Computed values

Q: What does r2SCAN give for Sn2Si3C3 in Pm (+1% biaxial strain in the (100) plane)?
A: The a is 4.995 angstrom, the lattice parameter b is 3.172 angstrom, the c is 7.758 angstrom, the mass per unit volume is 4.849 g cm⁻³, the mean nearest-neighbour (NN) spacing is 1.972 angstrom and the minimum first-shell coordination distance d_min of Sn is 2.349 angstrom.

Task: estimate the PET-OMat-S (machine-learned potential) result for GeHfRu₄Zn₂ in P4/mmm.
Answer: V/N 14.6 Å3/atom

Q: What does AM05 give for In₂Ru₃W in P4/mmm?
A: The V/N is 15.5 Å3/atom.

Q: What does PBEsol give for F₆GaV in R3̄?
A: The largest on-site spin moment is 1.612 Bohr magnetons.

Q: What does EAM (force field) give for W in Pm3̄n (uniaxially strained by +1% along [110], zero transverse strain)?
A: The elastic strain energy is 1.392 meV atom⁻¹ and the σ_uniaxial (tensile > 0) is 2.974 GPa.

Q: What does PBEsol give for Al₄S₇Sr in C2/c (uniaxial [010] strain of +2%)?
A: The lowest ω_opt(Γ) (< 0 if imaginary) is 20.05 cm-1, the average ε∞ is 4.616 and the zero-frequency electronic refractive index (directional average) is 2.149.

Q: What does OFR2 give for NiPd₃Si₈ in Pm3̄m?
A: The V/N is 15.2 Å3/atom.

Q: What does SevenNet-0+D3(BJ) (machine-learned potential) give for HfPtS4 in P-3m1 (+2% biaxial strain in the (0001) plane) (remark: without LO-TO splitting)?
A: The highest optical phonon frequency at Γ is 339 cm-1.

Task: estimate the mBJ result for AuLaO₂ in R3̄m.
Answer: computed energy gap 3.53 eV

Task: estimate the PBEsol result for Al₂Cu₄HfTi in P6̄m2.
Answer: N(E) within ~0.2 eV of EF 0.373 states/eV per atom, modulus of rigidity (Hill average) 78.58 GPa, isotropic Young's modulus in the Voigt–Reuss–Hill (VRH) scheme 199.7 GPa, C11 254.4 GPa, C12 103.6 GPa and C13 78.59 GPa

Q: What does r2SCAN+D3(BJ) give for In2IClBr4 in P1 (remark: doubtful)?
A: The electron band mass is 0.97 m_e.

Q: What does PET-OMat-S (machine-learned potential) give for AuMgSr₂ in R3m (remark: without LO-TO splitting)?
A: The highest optical phonon frequency at Γ is 248 cm-1.

Task: estimate the WC result for N₅TiW₄ in P6̄m2.
Answer: V/N 10.0 Å3/atom

Task: estimate the PET-OMat-S (machine-learned potential) result for Mg₄P₃Rb in P4/mmm (remark: without LO-TO splitting).
Answer: highest optical phonon frequency at Γ 351 cm-1

Task: estimate the PBEsol result for AlCsTe₂ in C2 (remark: doubtful).
Answer: hole effective mass (harmonic mean over directions) 1.044 m_e

Task: estimate the mBEEF result for MgAg2SiS4 in P-42m.
Answer: computed energy gap 1.97 eV